Calculated properties

When YPdAl$_6$ in P4/mmm is calculated with r2SCAN meta-GGA, the 4d orbital population per Y atom (occupied states) is 2.1, the occupied Y 4d band center relative to the Fermi level is -2.48 eV, the 4d orbital population per Pd atom (occupied states) is 9.3, the occupied Pd 4d band center relative to the Fermi level is -4.76 eV, the 3p orbital population per Al atom (occupied states) is 2.2 and the occupied Al 3p band center relative to the Fermi level is -3.61 eV.
We ran r2SCAN meta-GGA on TaZnGaAl in I-4m2 and found that its 4p orbital population per Ga atom (occupied states) is 2.6, its occupied Ga 4p band center relative to the Fermi level is -3.38 eV, its 3p orbital population per Al atom (occupied states) is 2.2 and its occupied Al 3p band center relative to the Fermi level is -3.99 eV.